DFT results

| formula | symmetry | case | theory | magnetic moment [μB per atom] |
|---|---|---|---|---|
| spinel MnO₂ | - | magnetic ordering: ferromagnetic | LDA+U | 1.00 |
| Sr3HfMn2O9 | P4mm | -1.5% biaxial strain in the (001) plane | r2SCAN meta-GGA | 0.00 |